Calculated properties

* Tl2Ga2S3Te (P3m1), pressure: 1 GPa: LDA (remark: without LO-TO splitting) maximum zone-center phonon frequency (no LO-TO splitting) 283 cm^-1
* La2Pd2Si (Immm): HSE06 (remark: doubtful: it includes the strain energy of another functional's geometry) E_f -1.0 eV atom⁻¹
* CaHfP (P4/nmm): LDA (remark: doubtful: it includes the strain energy of another functional's geometry) E_f -0.9 eV atom⁻¹
* K2SrCdBiSb (I212121): SevenNet-l3i5 (machine-learned potential) E_f -0.6 eV atom⁻¹